Computed values

| Crystal | Case | Theory | Remark | Result |
|---|---|---|---|---|
| AlSb (F-43m) with Si on 6.25% of the Al sites (1.1×10²¹ cm⁻³) | periodic array of neutral dopants, at the undoped r2SCAN+rVV10 lattice, no spin-orbit coupling | HSE06 on r2SCAN geometries | not checked against measurements; unreliable, as the coarse k-mesh may polarize the carriers falsely; its carriers are neither clearly free nor bound | Ev(minority spin) − Ev(majority spin) 0.004 eV |
| ZnSe (F-43m) with Cu on 6.25% of the Zn sites (1.4×10²¹ cm⁻³) | periodic array of neutral dopants, at the undoped r2SCAN lattice, no spin-orbit coupling | HSE06 on r2SCAN geometries | not checked against measurements; unreliable, as the coarse k-mesh may polarize the carriers falsely | Ev(minority spin) − Ev(majority spin) 0.256 eV; difference in conduction band edge energy between spin channels (minority minus majority) 0.007 eV |